First-principles data

compound & space group & case & theory & remark & result \\
\hline
amorphous multicomponent oxide with In, Ga and Zn cations in a mole ratio of 1:2:1 & - & O atom (bonded to 2 Ga and 1 Zn; to 3 Ga without the defect; 2.30 Å from the defect) at an O vacancy (charge +2; the missing O was bonded to 3 Ga; nearest metals Ga at 2.0 Å, Ga at 2.1 Å, Ga at 2.2 Å, Zn at 2.7 Å and Zn at 3.1 Å) & r2SCAN meta-GGA & such values missed their lab check; a learned potential made the glass & nuclear quadrupole coupling constant C_Q of ¹⁷O 4.99 MHz; asymmetry η$_{Q}$ of the quadrupole coupling tensor 0.57 \\
C-type yttrium oxide & - & chlorine incorporated on the oxygen sublattice (Cl$_{\mathrm{O}}$), in its lowest form at each charge & HSE06 hybrid DFT & not checked against measurements & ε(-/0) − E$_{v}$ 5.18 eV; dε(0/-1)/dP, referenced to the VBM 18 meV/GPa; rate of change with pressure of E$_{C}$ − E$_{T}$ for the (0/-1) level 11 meV/GPa \\
MoOCl$_{4}$(ads) → MoCl$_{4}$(ads) + O(ads) on Mo(110) at a Cl precoverage of 5.3 nm⁻² & - & 1.12 nm² cell & RPBE//rev-vdW-DF2 & this method puts whole depositions too far uphill; the layer rearranges into a higher form than its reference, and a lower one may exist; it may split as it lands & surface reaction energy ΔE, each adsorbate in its own cell -0.66 eV \\
amorphous SiO$_{2}$ with 4.1 OH/nm² & - & reaction O-H* + Ru(EtCp)2 → O-Ru(EtCp)* + EtCpH (Ru(EtCp)2 = bis(ethylcyclopentadienyl)ruthenium) at a full inhibitor layer of butyltrihydroxysilane (bound by Si(nBu)(OH)3 + H* → SiC4H11O2* + H2O; 2.8 per nm²), less one molecule per cell,, 1.45 nm² cell, gas at 10 Pa & transition-state theory on rev-vdW-DF2//r2SCAN+rVV10 & not checked against measurements; an unconfirmed saddle; one patch of a glass that a learned potential made; the separated products may be too high; the slab has a lower form; with estimated vibrations & log₁₀ of the net reaction rate per surface site (s⁻¹) at 150 °C, side reactions ignored -17.9; log₁₀ of the net reaction rate per surface site (s⁻¹) at 250 °C, side reactions ignored -15.1; log₁₀ of the net reaction rate per surface site (s⁻¹) at 350 °C, side reactions ignored -13.2 \\
amorphous InGaZnO$_{4}$ & - & 12 non-hydroxyl O atoms (those within 4 Å of the defect) at interstitial H (charge +1; as a hydroxyl; nearest metals Ga at 2.5 Å, Zn at 2.5 Å, Zn at 2.7 Å, Ga at 2.7 Å and Ga at 2.8 Å) & r2SCAN meta-GGA & not checked against measurements; a learned potential made the glass; includes a lasting rearrangement of the glass; without the cell's charged background, about 0.2 eV higher per unit of positive charge & average defect-induced change in the initial-state O 1s binding energy of the same atoms 0.15 eV \\
gas-phase dissociation PGMEA⁺ (rearranged) → CH3OCH2CH(CH3)OCO⁺ (as loosely held pieces) + CH3 & - & parent molecule: 1-methoxy-2-propyl acetate & ωB97M-V//ωB97X-D3(BJ) & not checked against measurements & dissociation energy at 0 K 1.59 eV \\
boron at the coincidence-lattice interface between Mo(110) and the N-terminated (000$\bar{1}$) face of wurtzite-structure AlN & - & one solute atom per 0.84 nm², matched at 6:5 surface cells, rotated by 19.5°, AlN strained by 1.4% and -0.6% & RPBE & not checked against measurements; an idealized interface, with no sites tried inside the AlN & E$_{seg}$ at the most stable segregation site, relative to an interstitial site in bulk Mo (negative if bound) -1.71 eV \\
elementary step cyclo[C(C)CHCHCHCH]* + O* -> cyclo[C(C)CCHCHCH]* + OH* on the Rh(111) surface & - & - & RPBE//rev-vdW-DF2 & not checked against measurements & surface reaction energy ΔE, each adsorbate in its own cell 0.74 eV \\
N_O in amorphous In-Ga-Zn-O (In:Ga:Zn = 1:3:2) & - & at an O site originally bonded to Ga at 1.84 Å, Zn at 1.98 Å, Ga at 2.01 Å, Zn at 2.16 Å, Fermi level at the conduction band minimum, against ½N2 and ½O2 & DD-PBE0 & a learned potential made the glass; not checked against measurements, and a related check on crystals missed; one site in one model & E$_{f}$ (q = +1) 5.76 eV; E$_{f}$ (q = -1) 2.73 eV \\
the reaction Ir(acac)3(g) + 9/2 N2H4(g) → Ir(s) + 9 HCN(g) + 6 CO(g) + 15 H2(g) & - & acac: acetylacetonate & r2SCAN+rVV10//rev-vdW-DF2 & this method missed its lab check, putting depositions too far uphill & ΔE$_{el}$ for the reaction 22.15 eV; ΔG$_{rxn}$ (200 °C, each gas at 1 bar) 1.19 eV; ΔG$_{rxn}$ (300 °C, each gas at 1 bar) -2.28 eV; ΔG$_{rxn}$ (400 °C, each gas at 1 bar) -5.78 eV \\
ZrO$_{2}$:In (6.25 cat%) in the monoclinic P21/c phase with compensating V_O on 1.56% of sites & - & clamped to the polar phase's (001) plane at -2% biaxial strain, in its own lowest orientation, one quasi-random Zr30In2O63 cell & r2SCAN+rVV10 & - & Q$_{Bader}$(In), mean 2.00 e; Q$_{Bader}$(Zr), mean 2.67 e; Q$_{Bader}$(O), mean -1.34 e \\
cubic indium arsenide & #216 & palladium in an interstitial position (Pd$_{\mathrm{i}}$) & HSE06 hybrid DFT & a lower state may be missing; a further charge may be stable; a charge may not be stable; this method missed its lab check & q$_{max}$ (stable charge states) 1 e; lower end of the stable charge-state range 0.00 e \\
gas-phase EI fragmentation TeO$_{2}$F$_{2}$ + e⁻ → [TeO$_{2}$F]⁺ (rearrangement ion) + F + 2e⁻ & - & - & PBE0-D3(BJ)//ωB97X-D3(BJ) & not checked against measurements & E$_{th}$ (thermochemical, 0 K) 13.22 eV \\
amorphous multicomponent oxide with In, Ga and Zn cations in a mole ratio of 5:1:3 & - & O atom (bonded to 2 In and 2 Zn; to 1 In and 2 Zn without the defect; 3.98 Å from the defect) at interstitial H (charge +1; as a hydroxyl; nearest metals In at 2.5 Å, In at 2.6 Å, In at 2.7 Å, In at 2.7 Å and In at 3.0 Å) & LAK on r2SCAN geometries & such values missed their lab check; a learned potential made the glass & nuclear quadrupole coupling constant C_Q of ¹⁷O -3.81 MHz \\
Ru(0001) (clean surface) & - & reaction Ru(tmm)(CO)3 → Ru(tmm)(CO)2* + CO* (Ru(tmm)(CO)3 = tricarbonyl(trimethylenemethane)ruthenium) at a full inhibitor layer of butylamine (bound by BuNH2 → C4H10N* + ½ H2; 2.5 per nm²), 1.57 nm² cell, gas at 10 Pa & transition-state theory on r2SCAN+rVV10 & not checked against measurements; from a constrained structure, not a true saddle; the inhibitors move aside, over an unknown barrier; the rate leaves out the wait in a deeper state, so may be far too fast; the top may be a constrained point on the way into the layer; with estimated vibrations & log₁₀ of the net reaction rate per surface site (s⁻¹) at 150 °C, side reactions ignored -4.2; log₁₀ of the net reaction rate per surface site (s⁻¹) at 250 °C, side reactions ignored -3.6; log₁₀ of the net reaction rate per surface site (s⁻¹) at 350 °C, side reactions ignored -3.1 \\
H-free amorphous silicon oxycarbide with 9 at.% C (Si$_{42}$C$_{10}$O$_{64}$ model) & - & one HF molecule, at one cell's bottleneck, in a ring of 8 Si, 2 C and 6 O atoms, centred 1.92 Å from the nearest atom of the undisturbed glass, closest contact H to O 1.54 Å & r2SCAN+rVV10 & not checked against measurements; the glass is a bond-switching model; for the intact gas, which may also react with the glass & E$_{TS}$ − E$_{gas}$ for permeation (TS: highest point of the easiest path through the glass, gas: free-gas reference state) 1.30 eV; bottleneck energy of the easiest diffusion path through the glass, relative to the most stable site 1.85 eV; ZPE correction to the permeation barrier 0.09 eV \\
GaN (P63mc) with Si on 1.39% of the Ga sites (6.1×10²⁰ cm⁻³) & - & periodic array of neutral dopants, at the undoped r2SCAN lattice, no spin-orbit coupling & r2SCAN meta-GGA & not checked against measurements & electron–dopant scattering potential (rms matrix element × cell volume) for states 0.40 Å⁻¹ apart and 0.65 eV from the band edge 53 eV Å³ \\
ligand redistribution Co(CH$_{2}$CHCH$_{2}$)(CO)$_{3}$(g) + Al(CH$_{3}$)$_{2}$Cl(g) → CoCl(CO)$_{3}$(g) + Al(CH$_{2}$CHCH$_{2}$)(CH$_{3}$)$_{2}$(g) & - & - & r2SCAN-D4//ωB97X-D3(BJ) & not checked against measurements; DFT didn't confirm the whole path & enthalpy of the singlet transition state for step 1 of 2 relative to the separated reactants at 298 K 80.9 kJ mol⁻¹ \\
an isolated pair of neutral Co and Os atoms & - & lowest electronic state found, classical scattering by the repulsive part of the potential, by centre-of-mass energy & scalar-relativistic MP2 & not checked against measurements; less sure, as one determinant describes the pair poorly; far from CCSD(T), as second order isn't enough & diffusion cross section at 100 eV 3.96 Å² \\
gaseous MoClBr2⁺ & - & triplet, cation of: dibromochloromolybdenum & ωB97X-D3(BJ) & - & lowest Hirshfeld spin population among the bromine atoms 0.03; highest Br Hirshfeld spin population 0.15 \\
diamond cubic silicon & - & substitutional carbon dopant (C$_{\mathrm{Si}}$), in its lowest form at each charge & HSE06 hybrid DFT & - & relaxation volume of the defect with charge 0 -25.7 Å3; strain derivative of the formation energy in charge state 0 under tensile biaxial strain in the (001) plane 197 meV/%; dE_f/dε (uniaxial stress ∥ [110], tensile ε > 0, q = 0) 92 meV/% \\
gas-phase reaction BH2Et → BH3 + C2H4 & - & - & r2SCAN-D4//PBE0-D3(BJ) & not checked against measurements & enthalpy of reaction at 298 K 150.2 kJ mol⁻¹ \\
gas-phase dissociative ionization e⁻ + WO2(NEtMe)2 → WO2(NEtMe) + NEtMe⁺ (rearranged) + 2 e⁻ & - & - & r2SCAN-D4//ωB97X-D3(BJ) & not checked against measurements & E$_{th}$ (thermochemical, 0 K) 9.07 eV \\
single Mo atom on freestanding pristine monolayer MoSe$_{2}$ in the 1H phase & - & at the transition state for passing through & r2SCAN+rVV10 & - & energy cost of deforming the sheet 3.20 eV \\
the reaction ScCp2Cl(g) + 12 Al(CH3)2Cl(g) → Al3Sc(s) + 2 AlCp(g) + 6 Al(CH3)Cl2(g) + AlCl(g) + 18 CH3(g) & - & - & ωB97M(2) with measured sublimation enthalpies and rev-vdW-DF2's formation energy of the solid & the same calculation in ωB97M-V missed its lab check & ΔH$_{rxn}$(298 K) 36.92 eV \\
hydroxylated m-HfO$_{2}$(001) with 7.6 bridging OH/nm² & - & band of the symmetric C-H stretch of CH3 bonded to Si (3 modes per cell) at the reacting site after the step O-H* + SiMe3(NMe2) → O-SiMe3* + HNMe2, 1.1 nm² cell & rev-vdW-DF2 & not checked against measurements; the product may have lower forms & integrated IR absorption intensity per cell, polarised along the surface normal 1.6 km/mol \\
amorphous multicomponent oxide with In, Ga and Zn cations in a mole ratio of 1:3:6 & - & O atom (neighbours Ga at 1.82 Å (which has 4 O), Zn at 1.90 Å (4 O), Ga at 2.06 Å (5 O)), defect-free, quenched sample 3, 1 eV broadening, energy scale calibrated to ZnO's measured peak & r2SCAN with a full core hole & not checked against measurements; a learned potential made the glass & oxygen K-edge photoabsorption cross section at peak 1 of 4 0.88 Mb; X-ray absorption cross-section σ at the 2nd of 4 O K-edge peaks 0.98 Mb; photoabsorption cross-section σ at the 3rd of 4 O K-edge peaks 0.66 Mb; oxygen K-edge X-ray absorption cross section at peak 4 of 4 0.42 Mb \\
dissociation of adsorbed AlFI$_{2}$ into adsorbed AlFI and I on the Al/Co-terminated CoAl(110) surface & - & - & r2SCAN+rVV10//rev-vdW-DF2 & the same calculation in rev-vdW-DF2 missed its lab check; an adsorbate has partly split; the slab's lower magnetic state isn't used & E$_{TS}$ − E$_{IS}$, with the adsorbed reactant as initial state 0.24 eV \\
gas-phase electron-impact dissociative ionization Ni(C$_{2}$H$_{4}$)(CO)$_{3}$ + e⁻ → C$_{2}$H$_{4}$⁺ + Ni(CO)$_{3}$ + 2e⁻ & - & - & B2GP-PLYP-D3(BJ)//ωB97X-D3(BJ) & not checked against measurements & E$_{th}$ (thermochemical, 0 K) 11.38 eV \\
Si$_{22}$C$_{22}$O$_{33}$H$_{66}$ supercell representing low-k OSG (SiCOH) with one terminal methyl per Si & - & reaction Si-CH3 + NH3 → Si-NH2 + CH4 of one molecule with one Si-CH3 bond, at one 1.83 Å bond picked as typical, with the attacked Si bonded to 3 O and 1 C, and the leaving C to 3 H and 1 Si at angles of 110°, 111° and 111° to the bond & r2SCAN+rVV10 & the glass is a bond-switching model; the molecule splits at another bond first & reaction zero-point correction ΔZPE (vs. free gas and empty glass, by-product outgassed) -0.01 eV \\
β-silicon nitride & - & sulfur incorporated on the nitrogen sublattice (S$_{\mathrm{N}}$), charge -3, on the N site with 3 Si at 1.73 to 1.74 Å, atom: S with 2 Si at 2.20 to 2.27 Å and 4 N at 2.64 to 2.81 Å, part of the defect & PBEsol ΔSCF on r2SCAN geometries & such values missed their lab check, which had only other elements & S 2p XPS chemical shift vs. S on the N site (q = +1) -4.65 eV \\
non-crystalline HfO$_{2}$ on top of a single WSe$_{2}$ monolayer & - & Se atom (bonded to 3 W at 2.51 to 2.52 Å; 1.6 Å into the monolayer WSe2 from the interface) in a stack & r2SCAN ΔSCF on HSE06+D3(BJ) geometries & atoms' shifts narrowly missed their lab check; one small model of the interface & core-level Se 3d binding-energy shift (relative to the mean line inside the monolayer WSe2) 0.01 eV \\